First-principles data

formula & space group & functional & atomic volume [Å3/atom] \\
\hline
CrSrCsO4 & P2_1/m & r²SCAN+U & 19.6 \\